Simulation summary

| Formula | Space group | System | Method | Remark | Result |
|---|---|---|---|---|---|
| Tl3BSe3 | P21/m | interstitial B | r2SCAN+rVV10 with HSE06 band edges | further charges may be stable | charge-state transition level (+1/+3) referenced to the VBM 0.16 eV; charge-state transition level (+1/+3) under the CBM 1.07 eV; charge-state transition level (0/+1) referenced to the VBM 0.53 eV; charge-state transition level (0/+1) under the CBM 0.70 eV; charge-state transition level (-1/0) referenced to the VBM 0.84 eV; charge-state transition level (-1/0) under the CBM 0.39 eV |
| In$_3$AlSb$_4$ | I-42m, #121 | Sb vacancy | DFT-HSE06 | further charges may be stable | charge-state transition level (+1/+3) referenced to the VBM 0.01 eV; charge-state transition level (+1/+3) under the CBM 0.82 eV; charge-state transition level (-1/+1) referenced to the VBM 0.63 eV; charge-state transition level (-1/+1) under the CBM 0.20 eV; charge-state transition level (-3/-1) referenced to the VBM 0.82 eV; charge-state transition level (-3/-1) under the CBM 0.01 eV |
| Ba$_4$O$_3$ | P-43m, #215 | F atom occupying an O lattice site | r2SCAN+rVV10 with HSE06 band edges | - | charge-state transition level (0/+1) referenced to the VBM 0.29 eV; charge-state transition level (0/+1) under the CBM 0.16 eV; charge-state transition level (-1/0) referenced to the VBM 0.42 eV; charge-state transition level (-1/0) under the CBM 0.03 eV |
| h-BN | P63/mmc | Al on B's site | r2SCAN+rVV10 with HSE06 band edges | further charges may be stable | charge-state transition level (-1/0) referenced to the VBM 5.05 eV; charge-state transition level (-1/0) under the CBM 0.47 eV; charge-state transition level (-2/-1) referenced to the VBM 5.05 eV; charge-state transition level (-2/-1) under the CBM 0.46 eV |
| Ag$_2$CdSnSe$_3$S | Cm, #8 | N atom occupying a Se lattice site, 4b site (0.12, 0.24, 0.74) | DFT-HSE06 | - | charge-state transition level (-1/0) referenced to the VBM 0.31 eV; charge-state transition level (-1/0) under the CBM 0.51 eV |
| Ag2CdSnSeS3 | Cm | Sn vacancy | DFT-HSE06 | - | charge-state transition level (+1/+2) referenced to the VBM 0.55 eV; charge-state transition level (+1/+2) under the CBM 0.58 eV; charge-state transition level (0/+1) referenced to the VBM 0.82 eV; charge-state transition level (0/+1) under the CBM 0.31 eV |
| Zr$_3$TiO$_8$ | I-42m, #121 | Nb atom occupying a Zr lattice site, Wyckoff 4d, x = 0, y = 0.5, z = 0.25 | r2SCAN with HSE06 band edges | further charges may be stable | charge-state transition level (0/+1) referenced to the VBM 4.10 eV; charge-state transition level (0/+1) under the CBM 1.03 eV |
| ScGeSbO$_6$ | P4$_2$nm, #102 | Sb vacancy | r2SCAN with HSE06 band edges | - | charge-state transition level (+2/+3) referenced to the VBM 0.97 eV; charge-state transition level (+2/+3) under the CBM 2.82 eV |
| Cu$_2$HfTe$_2$Se | C2/m, #12 | antisite Hf on the Cu sublattice, on the 4i (0.05, 0, 0.16) site | DFT-HSE06 | - | charge-state transition level (+1/+2) referenced to the VBM 0.03 eV; charge-state transition level (+1/+2) under the CBM 0.86 eV; charge-state transition level (0/+1) referenced to the VBM 0.57 eV; charge-state transition level (0/+1) under the CBM 0.32 eV |
| BaCuScTe2Se | Cmcm | Cr on Sc's site | DD-RSH-CAM | - | charge-state transition level (-1/0) referenced to the VBM 0.31 eV; charge-state transition level (-1/0) under the CBM 0.91 eV |
| Sc$_{11}$Nb$_3$O$_{24}$ | P1, #1 | antisite Nb on the Sc sublattice, site 1a: 0.18 0.36 0.88 | DD-RSH-CAM | further charges may be stable | charge-state transition level (0/+1) referenced to the VBM 4.41 eV; charge-state transition level (0/+1) under the CBM 1.40 eV |
| zinc-blende InP | F-43m | interstitial P | DFT-HSE06 | - | charge-state transition level (-1/0) referenced to the VBM 1.34 eV; charge-state transition level (-1/0) under the CBM 0.07 eV |
| Sn$_3$F$_8$ (tritin octafluoride) | P2$_1$/c, #14 | S atom occupying a F lattice site, atomic position 4e: 0.31, 0.04, 0.14 | r2SCAN+rVV10 with HSE06 band edges | - | charge-state transition level (+2/+3) referenced to the VBM 0.39 eV |
| pre-perovskite PbTiO3 | I4/m | Nb on Ti's site | r2SCAN with HSE06 band edges | further charges may be stable | charge-state transition level (0/+1) referenced to the VBM 3.31 eV; charge-state transition level (0/+1) under the CBM 0.21 eV |
| rhombohedral lanthanum aluminate | - | Ca atom occupying a La lattice site complexed with a Mg atom occupying an Al lattice site | PBE0 | the host may rearrange around Ca_La–Mg_Al(+2); the host may rearrange around Ca_La–Mg_Al(+1); a level of Ca_La–Mg_Al may be missing | charge-state transition level (+1/+2) referenced to the VBM 0.54 eV |
| hexagonal zinc metatitanate | - | Al atom occupying a Ti lattice site | r2SCAN with HSE06 band edges | further charges may be stable | charge-state transition level (-1/+1) referenced to the VBM 0.84 eV; charge-state transition level (-1/+1) under the CBM 3.93 eV |
| half-Heusler TmPtSb | - | N atom occupying a Sb lattice site | DFT-HSE06 | 4f levels left out | charge-state transition level (-2/-1) referenced to the VBM 0.45 eV; charge-state transition level (-2/-1) under the CBM 0.17 eV |
| SrMg$_3$TiN$_4$ | I4$_1$/a, #88 | O atom occupying a N lattice site, at (0.08, 0.08, 0.94), Wyckoff 16f | r2SCAN with HSE06 band edges | further charges may be stable | charge-state transition level (0/+1) referenced to the VBM 2.94 eV |
| InS (indium monosulfide) | Pnnm, #58 | Br atom occupying a S lattice site | r2SCAN with HSE06 band edges | further charges may be stable | charge-state transition level (-1/+1) referenced to the VBM 2.14 eV; charge-state transition level (-1/+1) under the CBM 0.06 eV |
| AgGaS2 | Pna21 | interstitial Ga | DFT-HSE06 | - | charge-state transition level (+1/+3) referenced to the VBM 0.81 eV; charge-state transition level (+1/+3) under the CBM 1.58 eV |
| double perovskite Ca$_2$ScSbO$_6$ | - | Sc vacancy | r2SCAN with HSE06 band edges | further charges may be stable | charge-state transition level (+1/+3) referenced to the VBM 0.95 eV |
| LaAg$_3$P$_2$S$_8$ | C2/c, #15 | As atom occupying a S lattice site, at (0.13, 0.05, 0.02), Wyckoff 8f | DFT-HSE06 | - | charge-state transition level (0/+1) referenced to the VBM 0.36 eV |
| SrGeTeO$_6$ | P312, #149 | antisite Te on the Ge sublattice | r2SCAN with HSE06 band edges | further charges may be stable | charge-state transition level (0/+2) referenced to the VBM 3.20 eV; charge-state transition level (0/+2) under the CBM 1.93 eV |
| LaMg3Bi3 | R-3 | interstitial H | DFT-HSE06 | - | charge-state transition level (0/+1) referenced to the VBM 0.00 eV; charge-state transition level (0/+1) under the CBM 1.04 eV; charge-state transition level (-1/0) referenced to the VBM 0.01 eV; charge-state transition level (-1/0) under the CBM 1.03 eV |
| inverse perovskite Sr$_3$GeO | Pnma, #62 | antisite Ge on the O sublattice | r2SCAN+rVV10 with HSE06 band edges | - | charge-state transition level (0/+1) referenced to the VBM 0.36 eV; charge-state transition level (0/+1) under the CBM 0.37 eV; charge-state transition level (-1/0) referenced to the VBM 0.53 eV; charge-state transition level (-1/0) under the CBM 0.20 eV |
| W2SeS3 | Pm | Se vacancy | DFT-HSE06 | - | charge-state transition level (-1/0) referenced to the VBM 1.04 eV; charge-state transition level (-1/0) under the CBM 0.50 eV |
| ZrGeTe$_4$ | Cmc2$_1$, #36 | Ge vacancy | DFT-HSE06 | further charges may be stable | charge-state transition level (-2/0) referenced to the VBM 0.61 eV; charge-state transition level (-2/0) under the CBM 0.14 eV |
| SrMgGe | Pnma, #62 | vanadium atom occupying a Mg lattice site | DFT-HSE06 | - | charge-state transition level (-1/0) referenced to the VBM 0.37 eV; charge-state transition level (-1/0) under the CBM 0.03 eV |
| ScInSe2 | R3m | Sc on In's site | DFT-HSE06 | further charges may be stable | charge-state transition level (0/+1) referenced to the VBM 0.24 eV; charge-state transition level (0/+1) under the CBM 0.15 eV |
| Bi$_{12}$GeO$_{20}$ | I23, #197 | native O interstitial | r2SCAN with HSE06 band edges | further charges may be stable | charge-state transition level (-2/0) referenced to the VBM 1.53 eV; charge-state transition level (-2/0) under the CBM 2.09 eV |
| Sr2MgSb2 | Cmc21 | Sb vacancy, site 4a at 0 0.44 0.79 | DD-RSH-CAM | - | charge-state transition level (+1/+2) referenced to the VBM 0.54 eV; charge-state transition level (+1/+2) under the CBM 0.94 eV; charge-state transition level (0/+1) referenced to the VBM 1.42 eV; charge-state transition level (0/+1) under the CBM 0.05 eV |
| tetragonal scheelite bismuth vanadate | I4$_1$/a, #88 | vanadium vacancy | r2SCAN with HSE06 band edges | - | charge-state transition level (-1/+2) referenced to the VBM 1.27 eV; charge-state transition level (-1/+2) under the CBM 2.01 eV |